Computed values

amorphous InGaZnO4, Ga atom (bonded to 4 O at 1.84 to 1.87 Å) (the 3rd highest in coupling of 3 such), pristine structure from quench run 8 by r2SCAN with semicore states (remark: such values missed their lab check; a learned potential made the glass) -> ⁷¹Ga quadrupolar coupling constant C_Q -10.3 MHz
amorphous Ga-Zn oxide (Ga:Zn = 5:1), Ga atom (bonded to 5 O; 3.04 Å from the defect) at an O vacancy holding one H (charge -1; as H on metal; the missing O was bonded to 3 Ga; nearest metals Ga at 1.3 Å, Ga at 2.0 Å, Ga at 2.4 Å, Ga at 3.0 Å and Ga at 3.5 Å) by DFT (r2SCAN) (remark: such values missed their lab check; a learned potential made the glass; metals trap two of the electrons, and in HSE06 such forms are almost never as stable as charge +1) -> ⁷¹Ga quadrupolar coupling constant C_Q -22.3 MHz, η (EFG) 0.63
amorphous mixed oxide of indium, gallium and zinc in the atomic proportions 3:1:2, Ga atom (bonded to 4 O; 2.78 Å from the defect) at an O vacancy holding two H (charge 0; as two H on metals; the missing O was bonded to 1 In, 1 Ga and 2 Zn; nearest metals Zn at 1.9 Å, Ga at 1.9 Å, Zn at 2.2 Å, In at 2.8 Å and Ga at 3.4 Å) by HSE06 on r2SCAN geometries (remark: such values missed their lab check; a learned potential made the glass) -> ⁷¹Ga quadrupolar coupling constant C_Q 21.5 MHz
amorphous mixed oxide of indium, gallium and zinc in the atomic proportions 1:3:2, Ga atom (bonded to 5 O at 1.87 to 2.06 Å), pristine structure from quench run 3 by r2SCAN with semicore states (remark: such values missed their lab check; a learned potential made the glass) -> ⁷¹Ga quadrupolar coupling constant C_Q -16.2 MHz
amorphous Ga2O3, Ga atom (with a share of the trapped electrons; neighbours O at 1.92, 1.98, 2.00 and 2.05 Å; nearest metal Ga at 2.63 Å; 1.58 Å from the defect) at an O vacancy (charge 0; the missing O was bonded to 3 Ga; nearest metals Ga at 1.5 Å, Ga at 1.6 Å, Ga at 2.5 Å, Ga at 3.3 Å and Ga at 3.3 Å) by DFT (r2SCAN) (remark: such values missed their lab check; a learned potential made the glass) -> ⁷¹Ga quadrupolar coupling constant C_Q -13.9 MHz, η (EFG) 0.69
amorphous In-Ga-Zn oxide (In:Ga:Zn = 1:1:2), Ga atom (bonded to 4 O; 2.43 Å from the defect) at an O vacancy holding two H (charge +2; as one H on metal and a hydroxyl; the missing O was bonded to 1 In, 1 Ga and 2 Zn; nearest metals In at 2.0 Å, Zn at 2.2 Å, Zn at 2.4 Å, Ga at 2.6 Å and Zn at 3.5 Å) by HSE06 on r2SCAN geometries (remark: such values missed their lab check; a learned potential made the glass; includes a lasting rearrangement of the glass) -> ⁷¹Ga quadrupolar coupling constant C_Q -20.3 MHz
amorphous In-Ga mixed oxide with a molar In-to-Ga ratio of 1:5, Ga atom (bonded to 4 O; 3.43 Å from the defect) at an O vacancy holding two H (charge 0; as two H on metals; the missing O was bonded to 3 Ga; nearest metals Ga at 2.0 Å, Ga at 2.0 Å, Ga at 2.5 Å, Ga at 3.2 Å and Ga at 3.6 Å) by LAK on r2SCAN geometries (remark: such values missed their lab check; a learned potential made the glass; the sign means little, as η is near 1) -> ⁷¹Ga quadrupolar coupling constant C_Q 6.9 MHz
amorphous In-Ga mixed oxide with a molar In-to-Ga ratio of 1:1, Ga atom (bonded to 4 O; 3.70 Å from the defect) at interstitial H (charge -1; as H on metal; nearest metals Ga at 1.6 Å, Ga at 2.0 Å, Ga at 2.8 Å, In at 3.2 Å and In at 3.2 Å) by LAK on r2SCAN geometries (remark: such values missed their lab check; a learned potential made the glass; usually not the lowest form at this charge) -> ⁷¹Ga quadrupolar coupling constant C_Q 29.8 MHz